Calculated properties

* Cu8 W1 (I4/mmm, No. 139): HSE12s calculated E_gap 0.00 eV
* Cl6 In2 Zr1 (R3̄, No. 148), with the lattice vectors of In₂ZrBr₆: DSH calculated E_gap 4.72 eV